Within a mean-field microkinetic model on optB88-vdW//rev-vdW-DF2 (worse than guessing on published processes), thermal ALD of CuAl2 on Al/Cu-terminated θ-CuAl2(101) from Cu(P(CH3)3)Cp, then AlH3(N(CH3)3) (doses: 10 Pa for 2 s then 100 Pa for 10 s, with 5 s purges) (remark: this model missed its lab check; the precursor already loosens a ligand as it lands; the model has no sink for the precursor's carbon, so any that stays limits growth; saturation is unsure, as dense layers rebuild the surface; unlimited, CVD-like growth from an endless supply of gas, off the film's composition, with solid C favoured; the amount may depend on the film's assumed reach; the co-reactant alone keeps depositing its own metal) is found to have a net growth per cycle (GPC) of Al at 100 °C of 380 atoms/nm², a net growth per cycle (GPC) of Cu at 100 °C of 38 atoms/nm², a net growth per cycle (GPC) of Al at 200 °C of 73000 atoms/nm², a net growth per cycle (GPC) of Cu at 200 °C of 33 atoms/nm², a net growth per cycle (GPC) of Al at 300 °C of 1.3e+06 atoms/nm² and a net growth per cycle (GPC) of Cu at 300 °C of 41 atoms/nm².
Within a mean-field microkinetic model on RPBE//rev-vdW-DF2 (worse than guessing on published processes), thermal ALD of RuAl on Al/Ru-terminated RuAl(110) from Ru(EtCp)2, then Al(CH3)3 (doses: 10 Pa for 2 s then 100 Pa for 10 s, with 5 s purges) (remark: this model missed its lab check; the model has no sink for the precursor's carbon, so any that stays limits growth; no growth of RuAl, with solid C favoured; that may be false, as this functional puts deposition too far uphill) is found to have a net growth per cycle (GPC) of Al at 400 °C of 0.00 atoms/nm² and a net growth per cycle (GPC) of Ru at 400 °C of 0.00 atoms/nm².
Within a mean-field microkinetic model on optB88-vdW//rev-vdW-DF2 (worse than guessing on published processes), thermal ALD of CuAl on Al/Cu-terminated η2-CuAl(001) (axes b < c < a) from [Cu(Me-amd)]2, then AlH(CH3)2 (doses: 10 Pa for 2 s then 100 Pa for 10 s, with 5 s purges, Me-amd: N,N'-dimethylacetamidinate) (remark: this model missed its lab check; growth from the precursor alone may be false; the precursor already loosens a ligand as it lands; the model has no sink for the precursor's carbon, so any that stays limits growth; the cycles deposit an excess of the co-reactant's metal, off the film's composition, with solid C favoured; the co-reactant alone keeps depositing its own metal) is found to have a net growth per cycle (GPC) of Al at 200 °C of 4100 atoms/nm² and a net growth per cycle (GPC) of Cu at 200 °C of 5.1 atoms/nm².
thermal ALD of Ni2Al3 on Al-terminated Ni2Al3(10-11) from Ni(dmap)2, then Al(CH3CH(CH2)CH3)3 (doses: 10 Pa for 2 s then 100 Pa for 10 s, with 5 s purges, dmap: 1-dimethylamino-2-propoxide) was studied in a mean-field microkinetic model on r2SCAN+rVV10//rev-vdW-DF2 (worse than guessing on published processes) (remark: this model missed its lab check; growth from the precursor alone may be false; the precursor already loosens a ligand as it lands; the model has no sink for the precursor's carbon, so any that stays limits growth; saturation is unsure, as dense layers rebuild the surface; no growth of Ni2Al3, with solid C favoured; that may be false, as this functional puts deposition too far uphill; the co-reactant alone keeps depositing its own metal; not yet steady; a gap in growth may be false, as a full layer can jam in the model), where its net growth per cycle (GPC) of Al at 400 °C equals 0.011 atoms/nm² and its net growth per cycle (GPC) of Ni at 400 °C equals 0.018 atoms/nm².
thermal ALD of NiAl on Al-terminated NiAl(100) from Ni(CH2CHCH2)Cp, then AlH(CH3)2 (doses: 10 Pa for 2 s then 100 Pa for 10 s, with 5 s purges) was studied in a mean-field microkinetic model on rev-vdW-DF2 (worse than guessing on published processes) (remark: this model missed its lab check; growth from the precursor alone may be false; the precursor already loosens a ligand as it lands; the model has no sink for the precursor's carbon, so any that stays limits growth; saturation is unsure, as dense layers rebuild the surface; by-products leave only because the model's crowding weakens their binding; the cycles deposit an excess of the co-reactant's metal, with solid C favoured; the co-reactant alone keeps depositing its own metal), where its net growth per cycle (GPC) of Al at 100 °C equals 130 atoms/nm², its net growth per cycle (GPC) of Ni at 100 °C equals 0.094 atoms/nm², its net growth per cycle (GPC) of Al at 400 °C equals 1e+06 atoms/nm² and its net growth per cycle (GPC) of Ni at 400 °C equals 0.046 atoms/nm².
Within a mean-field microkinetic model on optB88-vdW//rev-vdW-DF2 (worse than guessing on published processes), thermal ALD of ZrAl3 on Al-terminated D023-ZrAl3(110) from ZrI4, then Al(N(CH3)2)3, then H2 (doses: 10 Pa for 2 s then 100 Pa for 10 s then 100 Pa for 10 s, with 5 s purges) (remark: this model missed its lab check; saturation is unsure, as dense layers rebuild the surface; self-limited growth, with solid ZrC favoured; the amount may depend on the film's assumed reach) is found to have a net growth per cycle (GPC) of Al at 300 °C of 3.3 atoms/nm² and a net growth per cycle (GPC) of Zr at 300 °C of 1.1 atoms/nm².